DFT results

ScRhAs (space group #189) was studied in DFT-r2SCAN, where its imaginary part of the dielectric constant due to interband transitions at 0.5 eV equals 32, its imaginary part of the dielectric constant due to interband transitions at 0.75 eV equals 17, its imaginary part of the dielectric constant due to interband transitions at 1 eV equals 12, its imaginary part of the dielectric constant due to interband transitions at 1.25 eV equals 14, its imaginary part of the dielectric constant due to interband transitions at 1.5 eV equals 16 and its imaginary part of the dielectric constant due to interband transitions at 2 eV equals 14.
La₄GeBiSe₂ (space group #10) was studied in r²SCAN+rVV10, where its imaginary part of the dielectric constant due to interband transitions at 0.5 eV equals 1.5, its imaginary part of the dielectric constant due to interband transitions at 0.75 eV equals 0.90, its imaginary part of the dielectric constant due to interband transitions at 1 eV equals 3.3, its imaginary part of the dielectric constant due to interband transitions at 1.25 eV equals 6.8, its imaginary part of the dielectric constant due to interband transitions at 1.5 eV equals 8.8 and its imaginary part of the dielectric constant due to interband transitions at 2 eV equals 6.7.
Within DFT-r2SCAN, YPt₂Zn (space group #166) is found to have an imaginary part of the dielectric constant due to interband transitions at 0.5 eV of 67, an imaginary part of the dielectric constant due to interband transitions at 0.75 eV of 65, an imaginary part of the dielectric constant due to interband transitions at 1 eV of 42, an imaginary part of the dielectric constant due to interband transitions at 1.25 eV of 26, an imaginary part of the dielectric constant due to interband transitions at 1.5 eV of 19 and an imaginary part of the dielectric constant due to interband transitions at 2 eV of 13.
Ba2CaGa2 (space group R-3m) was studied in DFT-r2SCAN, where its imaginary part of the dielectric constant due to interband transitions at 3 eV equals 11 and its imaginary part of the dielectric constant due to interband transitions at 5 eV equals 3.0.